| formula | theory | remark | result |
|---|---|---|---|
| cyclo[CH2CH2CH2CH2CH2CH2CH2CH]* + * → cyclo[CH2CH2CH2CH2CH2CH2CHCH]* + H* over Ru(0001) | rev-vdW-DF2 | this method missed its lab check | activation energy (E_a) relative to the adsorbed reactant state 0.12 eV |
| SiBr2(CH3)2* fragmentation step giving SiBr2CH3* + CH3* on an Mo(110) slab | optB88-vdW//rev-vdW-DF2 | the same calculation in rev-vdW-DF2 missed its lab check; the path may rise further; only an estimate, as no saddle converged; further bonds break past the saddle | activation energy (E_a) relative to the adsorbed reactant state 0.16 eV; saddle-point energy with respect to the gaseous reactant -0.85 eV |